Task: estimate the r2SCAN + Landauer transport result for the Σ3 [11̄0] (441)/(225) asymmetrical tilt grain boundary in bcc tantalum (remark: this method missed its lab check; may include another fault beside the boundary; a lower structure may exist; may depend on the cell's size).
Answer: area-specific resistance 1.19 fΩ m², mean electron reflection probability for incidence from the (441) grain 67.1 %, mean electron reflection probability for incidence from the (225) grain 67.5 % and conductance per area from the Landauer formula 0.5640 ×10¹⁵ S/m²

Task: estimate the LAK + Landauer transport result for the fcc Ir(111) / FeB-type TiSi(010) junction (listed from the bottom up, matched at 15:3 surface cells, strained by up to 1.3%, each crystal's close-packed rows turned from the last one's by 8°) (remark: the same calculation in r2SCAN missed its lab check on sharp joins of pure metals; an idealized interface).
Answer: area-specific resistance 4.54 fΩ m², average reflection probability R for electrons incident from the lower Ir side 92.1 %, mean interface reflection probability for electrons from the upper TiSi 40.3 % and conductance per area from the Landauer formula 0.1460 ×10¹⁵ S/m²

Q: What does PBEsol + Landauer transport give for the Σ83 (119)[1-10] symmetric tilt grain boundary in rock-salt TiC (remark: the same calculation in r2SCAN missed its lab check on pure metals' clean boundaries; a lower structure may exist)?
A: The area-specific resistance is 8.21 fΩ m², the electron reflection coefficient R (mean) is 71.6 % and the conductance per area from the Landauer formula is 0.08723 ×10¹⁵ S/m².

Q: What does r2SCAN + Landauer transport give for fcc Ir(111) leads across roughly 10 Å of liquid-quenched Ti₃SiN₄ (mean of 3 small samples, listed from the bottom up, close-packed rows parallel, the two leads aligned) (remark: this method missed its lab check on sharp joins of pure metals; a learned potential made the glass; the film has at least partly crystallized)?
A: The area-specific resistance is 17.8 fΩ m².

Q: What does PBEsol + Landauer transport give for the TaN(111)/Al(111) contact (N-terminated rock-salt TaN, fcc Al) (stack order bottom → top, 13:16 coincidence-lattice match, strained by at most 0.4%, twist angle 14° between consecutive crystals' close-packed rows) (remark: the same calculation in r2SCAN missed its lab check on sharp joins of pure metals; an idealized interface; a layer is distorted or partly rebuilt)?
A: The area-specific resistance is 4.09 fΩ m² and the conductance per area from the Landauer formula is 0.2115 ×10¹⁵ S/m².

Q: What does PBEsol + Landauer transport give for the (112̄7)[11̄00] symmetric tilt grain boundary of hcp Re (remark: the same calculation in r2SCAN missed its lab check; may depend on the cell's size)?
A: The area-specific resistance is 0.984 fΩ m², the electron reflection coefficient R (mean) is 58.8 % and the conductance per area from the Landauer formula is 0.5977 ×10¹⁵ S/m².

Task: estimate the LAK + Landauer transport result for the Σ83 (119)[1-10] symmetric tilt grain boundary in rock-salt TaC (remark: the same calculation in r2SCAN missed its lab check on pure metals' clean boundaries).
Answer: area-specific resistance 1.74 fΩ m², electron reflection coefficient R (mean) 63.0 % and conductance per area from the Landauer formula 0.3620 ×10¹⁵ S/m²

Task: estimate the r2SCAN + Landauer transport result for the (202̄1)[12̄10] symmetric tilt grain boundary of hcp Hf (remark: this method missed its lab check).
Answer: area-specific resistance 1.79 fΩ m², electron reflection coefficient R (mean) 47.9 % and conductance per area from the Landauer formula 0.2680 ×10¹⁵ S/m²